crystal  symmetry  case  functional  result  experiment
GdHg2Sn  Fm-3m  -  r2SCAN meta-GGA  crystal density 11.36 g/cm^3; formation energy with respect to competing phases 112 meV/atom; cohesive energy of the solid 2.38 eV per atom; total DOS at the Fermi energy 0.49 per eV per atom  -
TlSrVO$_{4}$  #19  -  r2SCAN meta-GGA  crystal density 6.08 g/cm^3; formation energy with respect to competing phases -13 meV/atom; cohesive energy of the solid 5.43 eV per atom  -
W$_{54}$O  #115  no spin  r2SCAN meta-GGA  crystal density 19.02 g/cm^3; cohesive energy of the solid 7.86 eV per atom; total DOS at the Fermi energy 0.407 per eV per atom  -
Dy$_{2}$Ir$_{2}$Sn  #127  -  r2SCAN meta-GGA  crystal density 12.99 g/cm^3; formation energy with respect to competing phases 138 meV/atom; total DOS at the Fermi energy 0.58 per eV per atom  -
Zn$_{3}$P$_{2}$S$_{8}$  #118  -  r2SCAN meta-GGA  crystal density 3.06 g/cm^3; formation energy with respect to competing phases -4 meV/atom; cohesive energy of the solid 3.26 eV per atom  -
Hg$_{2}$CdTe$_{2}$S  #36  -  r2SCAN+rVV10  crystal density 7.09 g/cm^3; formation energy with respect to competing phases 57 meV/atom; cohesive energy of the solid 2.11 eV per atom  -
SrGa$_{2}$Ge$_{2}$  #164  -  r2SCAN meta-GGA  crystal density 5.33 g/cm^3; formation energy with respect to competing phases 36 meV/atom; cohesive energy of the solid 3.44 eV per atom; total DOS at the Fermi energy 0.14 per eV per atom  -
AgHg2InTe4  I-42m  -  r2SCAN+rVV10  crystal density 6.91 g/cm^3; formation energy with respect to competing phases 1 meV/atom; cohesive energy of the solid 2.41 eV per atom  -
Zr$_{5}$O$_{2}$  #15  -  r2SCAN+rVV10  crystal density 6.83 g/cm^3; formation energy with respect to competing phases 6 meV/atom; cohesive energy of the solid 6.84 eV per atom; total DOS at the Fermi energy 0.34 per eV per atom  -
KBi$_{2}$CuS$_{4}$  #36  -  r2SCAN+rVV10  crystal density 5.56 g/cm^3; formation energy with respect to competing phases 3 meV/atom; cohesive energy of the solid 3.45 eV per atom  -
HfTe3  P21/m  -  r2SCAN+rVV10  crystal density 8.00 g/cm^3; formation energy with respect to competing phases 13 meV/atom; cohesive energy of the solid 4.28 eV per atom; total DOS at the Fermi energy 0.30 per eV per atom  -
TiGe  #225  no spin  r2SCAN meta-GGA  crystal density 5.78 g/cm^3; cohesive energy of the solid 4.82 eV per atom; total DOS at the Fermi energy 0.226 per eV per atom  TiGe (orthorhombic, Pmm2): density = 5.86 g/cm³
LaNiSbO  #129  -  r2SCAN meta-GGA  crystal density 7.16 g/cm^3; formation energy with respect to competing phases 18 meV/atom; cohesive energy of the solid 5.39 eV per atom; total DOS at the Fermi energy 0.44 per eV per atom  -
high-temperature germanium diselenide  -  -  r2SCAN+rVV10  crystal density 4.34 g/cm^3; formation energy with respect to competing phases 9 meV/atom; cohesive energy of the solid 3.45 eV per atom  density = 4.39 g/cm³ (layered, α-GeS2 type); GeSe2 (phase not stated): cohesive energy = 3.14 eV per atom (heats of formation)
CsCuO$_{2}$  #63  -  r2SCAN meta-GGA  crystal density 4.33 g/cm^3; formation energy with respect to competing phases -76 meV/atom; cohesive energy of the solid 3.71 eV per atom  -
TlNi$_{3}$O$_{6}$  #12  -  r2SCAN meta-GGA  crystal density 6.77 g/cm^3; cohesive energy of the solid 4.27 eV per atom  -
Ni$_{6}$GaTe$_{2}$  #107  -  r2SCAN meta-GGA  crystal density 8.68 g/cm^3; formation energy with respect to competing phases 52 meV/atom; cohesive energy of the solid 4.12 eV per atom; total DOS at the Fermi energy 0.52 per eV per atom  -
NaLaPb$_{2}$  #123  -  r2SCAN meta-GGA  crystal density 8.06 g/cm^3; formation energy with respect to competing phases -12 meV/atom; cohesive energy of the solid 3.22 eV per atom; total DOS at the Fermi energy 0.39 per eV per atom  -
Ba$_{2}$Ca$_{2}$P$_{3}$  #12  -  r2SCAN+rVV10  crystal density 3.51 g/cm^3; formation energy with respect to competing phases 36 meV/atom; cohesive energy of the solid 4.08 eV per atom  -
Zr$_{15}$RuSi$_{16}$  #5  -  r2SCAN meta-GGA  crystal density 5.74 g/cm^3; formation energy with respect to competing phases 67 meV/atom; cohesive energy of the solid 6.09 eV per atom; total DOS at the Fermi energy 0.44 per eV per atom  -
Hf$_{2}$IrN$_{2}$  #139  -  DFT (PBEsol)  crystal density 15.79 g/cm^3; formation energy with respect to competing phases 18 meV/atom; total DOS at the Fermi energy 0.31 per eV per atom  -
CaAl$_{12}$  #139  -  r2SCAN meta-GGA  crystal density 2.63 g/cm^3; formation energy with respect to competing phases 40 meV/atom; cohesive energy of the solid 3.52 eV per atom; total DOS at the Fermi energy 0.39 per eV per atom  -
Y$_{6}$Bi$_{17}$NiO$_{36}$  #1  -  r2SCAN meta-GGA  crystal density 7.65 g/cm^3  -
Ta$_{4}$Ga$_{2}$N  #55  -  r2SCAN+rVV10  crystal density 13.60 g/cm^3; formation energy with respect to competing phases 117 meV/atom; cohesive energy of the solid 6.89 eV per atom; total DOS at the Fermi energy 0.32 per eV per atom  -
LiCu$_{7}$P$_{16}$  #1  no spin  r2SCAN meta-GGA  crystal density 4.06 g/cm^3; cohesive energy of the solid 3.67 eV per atom  -
NaYbSe$_{2}$  #166  -  r2SCAN+rVV10  crystal density 5.98 g/cm^3; formation energy with respect to competing phases 10 meV/atom; cohesive energy of the solid 3.97 eV per atom; total DOS at the Fermi energy 0.74 per eV per atom  -
TlMgF3  P63/mmc  -  r2SCAN meta-GGA  crystal density 6.75 g/cm^3; formation energy with respect to competing phases 1 meV/atom; cohesive energy of the solid 4.35 eV per atom  -
ScNbO4  Cmc21  -  r2SCAN meta-GGA  crystal density 4.41 g/cm^3; formation energy with respect to competing phases 141 meV/atom; cohesive energy of the solid 6.86 eV per atom  -
Mg3Ir4Sn  Im-3m  -  r2SCAN meta-GGA  crystal density 13.15 g/cm^3; formation energy with respect to competing phases 10 meV/atom; cohesive energy of the solid 5.01 eV per atom; total DOS at the Fermi energy 0.29 per eV per atom  -
Hf$_{2}$Ni$_{3}$Si  #194  -  r2SCAN meta-GGA  crystal density 11.36 g/cm^3; formation energy with respect to competing phases 50 meV/atom; cohesive energy of the solid 5.88 eV per atom; total DOS at the Fermi energy 0.72 per eV per atom  -
HgSnSbP  Cc  -  r2SCAN+rVV10  crystal density 6.68 g/cm^3; formation energy with respect to competing phases 66 meV/atom; cohesive energy of the solid 2.60 eV per atom; total DOS at the Fermi energy 0.00 per eV per atom  -
inverse perovskite Er$_{3}$InN  -  -  r2SCAN meta-GGA  crystal density 9.89 g/cm^3; total DOS at the Fermi energy 0.36 per eV per atom  -